Simulation summary

[r2SCAN ΔSCF on r2SCAN+rVV10 geometries] α-cristobalite SiO2(101) with 4.9 single silanols per nm², surface O atom (bonded to Si, and to Hf of the adsorbate; 0.3 Å below the adsorbate-free surface's top heavy atom) beside the adsorbed product of the step O-Hf(NEtMe)3* + H2O → O-Hf(NEtMe)2(OH)* + HNEtMe (earlier: Hf(NEtMe)4 binds at O-H and loses NEtMe as HNEtMe), coverage 0.61 per nm² (remark: its lab check passed, but had no case like this; the product may have lower forms): O 1s binding energy (referenced to the vacuum level of the adsorbate-free surface, calibrated to one measured line) = 536.40 eV, O 1s BE shift from the substrate signal = -1.57 eV, O 1s BE shift from the substrate line (initial-state part only) = -0.94 eV, ΔBE_final(O 1s) vs. substrate peak = -0.63 eV